Si on Ga's site with added H near the interface of Al2O3 on GaN(0001) (3.5 Å into the GaN from interface 1, the Ga face, (0001), of GaN against Al2O3) was studied in TASK (remark: one site in one model; shallow levels aren't counted; the passivant doesn't stay bonded at the defect; its depth differs with its charge), where its lowest-energy charge state with the Fermi level at the GaN valence band edge equals 2 e and its favored charge state under n-type-limit conditions, E_F = E_C of GaN equals 0.00 e. an N vacancy plus H close to the interface between Si3N4 and a polar face of GaN (3.9 Å into the GaN from interface 1, the Ga face, (0001), of GaN against Si3N4) was studied in DFT (r2SCAN) (remark: one site in one model; shallow levels aren't counted; the passivant doesn't stay bonded at the defect), where its lowest-energy charge state with the Fermi level at the GaN valence band edge equals 2 e and its favored charge state under n-type-limit conditions, E_F = E_C of GaN equals 0.00 e. Within HISS, V_N with H added near the fully strained Al0.25Ga0.75N/GaN(0001) interface (1.6 Å into the Al0.25Ga0.75N from interface 2, the N face, (000-1), of GaN against Al0.25Ga0.75N) (remark: one site in one model; shallow levels aren't counted; the passivant doesn't stay bonded at the defect) is found to have a lowest-energy charge state with the Fermi level at the GaN valence band edge of 2 e and a favored charge state under n-type-limit conditions, E_F = E_C of GaN of 0.00 e. Within hybrid DFT (HSE06), a Ga vacancy with added 3 H near the interface of Al2SiO5 on GaN(0001) (3.5 Å into the GaN from interface 1, the Ga face, (0001), of GaN against Al2SiO5) (remark: one site in one model; shallow levels aren't counted; includes a wider rearrangement of the stack; its depth differs with its charge) is found to have a lowest-energy charge state with the Fermi level at the GaN valence band edge of 6 e and a favored charge state under n-type-limit conditions, E_F = E_C of GaN of 0.00 e.